At the r2SCAN+U level, CdMn$_3$O$_4$ (P$\bar{4}$3m) shows a magnetisation with non-collinear order allowed of 0.00 T and a resultant moment per magnetic site with spin orientations relaxed of 0.00 Bohr magnetons.